Simulation summary

clean (2×2) adatom-reconstructed Si(111) surface, with rest atoms, after uptake of 11.7 Cl atoms/nm², reaction 1/2 Cl2(g) → Cl(surface), 1.53 nm² slab cell by RPBE//r²SCAN+rVV10 (remark: r2SCAN+rVV10 missed its lab check on metals; a rebuilt layer, which a real surface needn't reach) → mean ΔE_rxn from zero up to this coverage -1.86 eV, mean reaction energy between 10.4 nm⁻² and this coverage -0.76 eV
monolayer MoS2 with Cl substituting for S at 2.9 per nm², recoil ejection of MoCl2 from the surface, outward kick normal to the surface on all of MoCl2 including shared ligands, 4 Mo-S and 4 Cl-Mo bonds to the surface, Mo 1.90 Å below the highest atom, A = 1.40 nm², T = 0 K by PBEsol on r²SCAN geometries (remark: not checked against measurements) → unrelaxed removal energy of neutral MoCl2 (all atoms fixed) 11.46 eV